Computed values

Crystal  Symmetry  System  Theory  Remark  Result  expt.
IrRuPtNiSi4  Ima2  -  N12  -  theoretical VBM–CBM gap 0.00 eV  -
ZrSnS2Se2  C2/m  sheet, 1 layer  HSE06+D3  -  theoretical VBM–CBM gap 0.70 eV  -
As  P-3m1  free-standing 2D crystal, 4-layer  LDA+SOC  -  DOS within ~0.2 eV of EF 0.110 states/eV per atom  -
Sc2AgGa  P4/mmm  -  PET-OMAD-S (machine-learned potential)  -  lowest zone-centre optic mode frequency (negative when imaginary) 106.9 cm^-1  -
MgCuP(10-10)  P63mc  6.8 Å thin film  DFT-r2SCAN  -  surface energy σ 1.27 J/m^2  -
IrGaGe2  Cmcm  (110) surface, 10.7 Å film  DFT-r2SCAN  -  mean distance to the closest neighbouring atom 2.480 Å; film thickness measured between the outermost atomic centers 9.399 Å; shortest interatomic distance 2.414 Å  -
CsClF6  R-3  (11-20) surface, 11.8 Å film  DFT-r2SCAN  -  surface energy σ 0.09 J/m^2  -
LaAuSi  P-6m2  -  DFT-HSE06  -  theoretical VBM–CBM gap 0.00 eV  -
Sr3ScCrO6  R-3c  -  DFT-HSE06  not the ground state  theoretical maximum gap around the Fermi energy 4.062 eV; theoretical energy separation between the highest filled and lowest empty states 4.062 eV; maximum site-projected spin moment 2.562 Bohr magnetons  -
ordered GaP0.5Sb0.5(11-20)  P3m1  8.1 Å thin film  DFT-HSE06  doubtful: it includes the strain energy of another functional's geometry  surface energy σ 0.41 J/m^2  -
TiTa2Ru4Al(11-20)  R-3m  4.3 Å thin film  DFT-r2SCAN  -  mean distance to the closest neighbouring atom 2.529 Å; film thickness measured between the outermost atomic centers 2.258 Å; shortest interatomic distance 2.489 Å  -
NbMoCr4  F-43m  W_Mo center, substituted fraction x = 1/4  DFT-PBEsol  -  DOS within ~0.4 eV of EF 1.278 states/eV per atom  -
SrBiO2Br(110)  P21/m  10.8 Å thin film  DFT-HSE06  -  theoretical minimum vertical band gap 4.350 eV  -
SrV4O10  P-1  Pd_V center (site 2 of 4), substituted fraction x = 1/8  SCAN+rVV10  -  total spin moment per cell 3 Bohr magnetons; maximum site-projected spin moment 0.833 Bohr magnetons  -
PtNi2Cu3Al6  I4mm  -  BEEF-vdW  -  DOS within ~0.4 eV of EF 0.266 states/eV per atom  -
Mg8Ag6Sn(11-20)  R-3  8.0 Å thin film  DFT (LDA)  -  E_vac − EF 4.18 eV  -
PtLi6  C2/m  -  DFT-r2SCAN  -  DOS within ~0.4 eV of EF 0.345 states/eV per atom  -
BeZn3Se4(100)  I-42m  13.8 Å thin film  HSEsol  -  CBM depth below vacuum 4.80 eV  -
HfMoSb4  Cm  neutral Sb_i center, simulation box of 48 atoms  DFT-r2SCAN  -  largest displacement of a host atom 2.579 Å  -
Zr8Ga4CN3  P-3m1  neutral C_i center, simulation box of 48 atoms  r2SCAN+D3(BJ)  -  DOS within ~0.4 eV of EF 0.362 states/eV per atom  -
Ag2CrO2  -  (10-10)-oriented film, thickness of about 10 Å, with substitution of the outermost Ag by Au  DFT-r2SCAN  -  magnetic moment 0.54 Bohr magnetons per atom  -
KNa2P  Fm-3m  -  PET-OMat-S (machine-learned potential)  -  speed of sound (longitudinal, polycrystalline) 4.322 km/s; transverse sound velocity vt of the polycrystalline aggregate 2.409 km/s; Debye temperature from elastic constants 276.8 K  -
Ba3SrSeTe3  Amm2  -  DFT-HSE06  -  mean atomic volume 40.4 Å³ per atom  -
Nb4NiInC2  P-6m2  -  DFT-PBEsol  -  theoretical VBM–CBM gap 0.00 eV  -
FeCoPt3Ni4  Cm  -  PET-OMat-S (machine-learned potential)  -  heat of formation -0.12 eV atom⁻¹  -
alpha-Rb2Te(001)  -  10.9 Å thin film  WC  -  CBM depth below vacuum 0.90 eV  Rb2Te (phase not stated): electron affinity = 0.5 eV
Zr2In  P63/mmc  neutral H interstitial, 36-atom cell  DFT-r2SCAN  -  DOS within ~0.4 eV of EF 0.911 states/eV per atom  -
Hf2MoPd(110)  Fm-3m  11.5 Å thin film  DFT-PBEsol  -  E_vac − EF 4.34 eV  -
ordered PtS0.5SeTe0.5  P21  free-standing 2D crystal, 4-layer  HSE12+SOC  -  theoretical VBM–CBM gap 1.11 eV  -
CaMg8  I4/mmm  Cd_Mg center (next to 1 Ca and 11 Mg), substituted fraction x = 1/24  DFT-r2SCAN  -  a-axis lattice constant 9.652 Å; unit-cell edge length c 4.685 Å; mean dopant–neighbour distance over the 12 closest atoms 3.201 Å; volume change per atom -0.708 %  -
YScO3  R-3  (10-11) surface, 18.2 Å film  HSE03+SOC  -  theoretical minimum vertical band gap 4.203 eV  -
Ru6Pt4CuNiAl4  I4/mmm  -  PET-OMat-S (machine-learned potential)  -  bulk modulus K 207 GPa  -